* Pd2Pt3Ge2 in C2/m, #12: r2SCAN average Bader charge of Pd -0.03 e, average Bader charge of Pt -0.43 e, average Bader charge of Ge 0.67 e
* LaScTe2 in R3m, #160: r²SCAN+rVV10 Te 5s orbital occupancy per atom 1.6, centre of gravity of the occupied Te 5s states with respect to the Fermi energy -12.42 eV, Te 5p orbital occupancy per atom 4.5, centre of gravity of the occupied Te 5p states with respect to the Fermi energy -4.14 eV
* Li2InIO6 in R3, #146: r²SCAN shifted to the HSE06 gap refractive index at 589 nm (E ⊥ c) 1.95, refractive index nc at 589 nm 1.96
* La3YSb2 in Immm, #71: r²SCAN+rVV10 Im ε_inter at ħω = 0.5 eV 32, Im ε_inter at ħω = 0.75 eV 30, Im ε_inter at ħω = 1 eV 23, Im ε_inter at ħω = 1.25 eV 20, Im ε_inter at ħω = 1.5 eV 14, Im ε_inter at ħω = 2 eV 11
* LaNbSi3 in P6_3/mmc, #194: r2SCAN g(EF) 0.51 per eV per atom
* CoPt3 in Cmmm, #65: r2SCAN resistivity × MFP, worst axis 9.60 ×10⁻¹⁶ Ω m², current spin polarization 17 %
* Ta3Nb4Mo in P4/mmm, #123: r2SCAN real part of the dielectric function at 633 nm -1.0, imaginary part of the dielectric function at 633 nm 19
* LiAlP4O12 in Pbcn: r2SCAN hole effective mass along c 4.7 m_0, hole mass along the b-axis 7.6 m_0, m*h,a 30 m_0
* SrRh2O4 in Pnma, #62: r²SCAN shifted to the HSE06 gap refractive index na at 589 nm 2.71, n (E ∥ b, λ = 589 nm) 2.78, refractive index nc at 589 nm 2.73
* ZrPd6Pt5 in Immm, #71: r2SCAN principal component of the electric field gradient at the zirconium site 3.13 ×10²¹ V/m², (Vxx − Vyy)/Vzz at the Zr site 0.43, absolute value of eQV_zz/h at the zirconium nucleus 13.3 MHz, position of the highest-frequency peak in the zirconium NQR spectrum 3.87 MHz
* ScRhGa in Pnma, #62: r2SCAN ΔHf -0.9 eV/atom
* K2LaPuO4 in P2/m, #10: r2SCAN me*[100] 2.7 m_0, electron effective mass me* along the b direction 4.5 m_0, me* (⊥ ab) 9.5 m_0